{"compound": "isolated neutral Re–Os diatomic system", "system": "lowest state found, referenced to the free atoms", "method": "scalar-relativistic LDA", "remark": "not checked against measurements", "interatomic potential at 1 Å [eV]": 279.8}